Q: What does DFT (PBEsol) give for Tl3AsO3 (R3m) (remark: doubtful: the cell is unstable against strain in DFT)?
A: The C11 is 21.06 GPa, the C12 is 30.03 GPa, the C13 is 11.97 GPa, the C33 is 38.75 GPa and the C44 is -5.38 GPa.

Q: What does MACE-MPA-0 (machine-learned potential) give for PtCuTi (F-43m) (remark: doubtful: the cell is unstable against strain in DFT)?
A: The C11 is 125.4 GPa, the C12 is 136.1 GPa and the C44 is -70.10 GPa.